| compound | symmetry | theory | remark | energy of mixing ΔE$_{mix}$ (reference states: SrBiF$_5$ and CaBiF$_5$, both in space group C2/c) [meV atom⁻¹] |
|---|---|---|---|---|
| SrCaBi2F10 | C2 | DFT-LDA | doubtful: it includes the strain energy of another functional's geometry | 2.067 |